According to r2SCAN, a Ga atom (bonded to 4 O; 3.29 Å from the defect) at interstitial H (charge -1; as H on metal; nearest metals Zn at 1.6 Å, In at 2.1 Å, Zn at 2.8 Å, In at 3.0 Å and Ga at 3.3 Å) in glassy InGaZnO₄ (remark: not checked against measurements; a learned potential made the glass; usually not the lowest form at this charge; without the cell's charged background, about 0.2 eV higher per unit of positive charge; with the core hole its sign may differ) has an initial-state Ga 1s binding-energy shift (relative to its element's mean in the defect-free film) of -0.17 eV and an initial-state Ga 1s binding-energy shift (relative to the same atom without the defect) of -0.03 eV.